DFT results

When KFeCl3 (Pnma) is calculated with r2SCAN+U (remark: the magnetic order is undecided), the largest atomic moment is 3.57 μB, the magnetisation is 0.00 T and the lead of parallel spins over the best other order is 0.0 meV per magnetic atom. Experimentally, it has an ordered moment of 4.1 μB (for Fe, 4.2 K, neutron diffraction).
When LuNi$_{4}$Sb (F$\bar{4}$3m) is calculated with r2SCAN, the largest atomic moment is 0.49 μB, the magnetisation is 0.25 T, the size of the spin polarisation at Fermi level is 36 % and the lead of parallel spins over the best other order is 3 meV per magnetic atom.